DFT results

formula & case & functional & result \\
\hline
pre-reactive complex for gas-phase ligand exchange between TiHCl₃ and AlH₃ to form TiH₂Cl₂ and AlH₂Cl & spin singlet & ωB97X-D3(BJ) & Ti–Cl separation for the bond that undergoes scission in the reaction 2.19 Å; Ti–Cl Mayer BO (bond cleaved in the reaction) 1.18; Al–H separation for the bond that undergoes scission in the reaction 1.66 Å; Al–H Mayer BO (bond cleaved in the reaction) 0.59; r(Ti–H) for the bond made in the reaction 1.93 Å; Mayer bond order (MBO) of the Ti–H bond created during the reaction 0.36 \\
product complex (PC) for the ligand exchange TiH₂Cl₂(g) + SiH₄(g) → TiH₃Cl(g) + SiH₃Cl(g) & spin singlet & ωB97X-D3(BJ) & Ti–Cl separation for the bond that undergoes scission in the reaction 2.62 Å; Ti–Cl Mayer BO (bond cleaved in the reaction) 0.34; Si–H separation for the bond that undergoes scission in the reaction 1.80 Å; Si–H Mayer BO (bond cleaved in the reaction) 0.38; r(Ti–H) for the bond made in the reaction 1.74 Å; Mayer bond order (MBO) of the Ti–H bond created during the reaction 0.58 \\
the gas-phase protolysis Ti(N(CH3)2)2Cl2 + CH3OH → Ti(N(CH3)2)2(CH3O)Cl + HCl & - & ωB97X-D3(BJ) & length of the first reactant's titanium–chlorine bond undergoing reaction 2.23 Å; Mayer bond order of the reacting Ti-Cl bond in the first reactant 1.03; q(Ti) (Hirshfeld, reactant 1) 0.45 e; length of the reacting H–O bond in the second reactant 0.96 Å; MBO(H–O) for the reacting bond in the second reactant 0.98 \\